Calculated properties

With PET-OMAD-S (machine-learned potential), we obtain for Y2CuSn in P4/mmm (remark: without LO-TO splitting) a highest optical phonon frequency at Γ of 197 cm^-1.

Calculations on C4F12P2 in P-1 (under an applied pressure of 0.5 GPa) with MS0 yield a calculated lowest direct band-gap energy E_dir of 4.664 eV.

In experiments on AgInTe2 (I-42d), the smallest direct gap is 1.12 eV (300 K, absorption). With M06-2X, we obtain for silver indium ditelluride in P-4m2 a calculated lowest direct band-gap energy E_dir of 3.113 eV.

With OFR2, we obtain for Sn2Si2Ge3C in Cmm2 a volume of 21 Å³/atom.